Within HSE06, the point defect H_i in carbon (C) (space group Fd-3m) (net spin 0 μB at charge +1 and 1 μB at charge 0) (remark: such values missed their lab check) is found to have a lattice relaxation energy in charge state +1, starting from the relaxed structure of charge state 0 of 0.24 eV, a S (q = +1, from the q = 0 geometry) of 3.3, an effective phonon energy ħΩ in charge state +1, along the +1/0 configuration coordinate of 73 meV, a lattice relaxation energy in charge state 0, starting from the relaxed structure of charge state +1 of 1.22 eV, a S (q = 0, from the q = +1 geometry) of 10 and an effective phonon energy ħΩ in charge state 0, along the +1/0 configuration coordinate of 116 meV.
Within r2SCAN, the point defect Se_N in β-trisilicon tetranitride (on the N site with 3 Si neighbours at a mean 1.73 Å, net spin 0 μB at charge +1 and 1 μB at charge 0, in a metastable form at charge +1) (remark: one charge is never the lowest (negative U); such values missed their lab check) is found to have a lattice relaxation energy in charge state +1, starting from the relaxed structure of charge state 0 of 2.46 eV.
Within DD-r²SCAN, interstitial H in Si2N2O (space group Cmc21) (net spin 0 μB at charge +1 and 1 μB at charge 0) (remark: a lower electronic state was found; one charge is never the lowest (negative U); from an extrapolated curve; such values missed their lab check) is found to have a lattice relaxation energy in charge state 0, starting from the relaxed structure of charge state +1 of 3.40 eV.
The N_Ge–V_Ge pair in germanium-I (net spin 0 μB at charge -1 and 1 μB at charge -2) was studied in HSE06 (remark: the spin is unsure; depends on the cell's size; such values missed their lab check), where its lattice relaxation energy in charge state -1, starting from the relaxed structure of charge state -2 equals 0.08 eV, its S (q = -1, from the q = -2 geometry) equals 8.1, its effective phonon energy ħΩ in charge state -1, along the -1/-2 configuration coordinate equals 10 meV, its lattice relaxation energy in charge state -2, starting from the relaxed structure of charge state -1 equals 0.10 eV, its S (q = -2, from the q = -1 geometry) equals 11 and its effective phonon energy ħΩ in charge state -2, along the -1/-2 configuration coordinate equals 10 meV.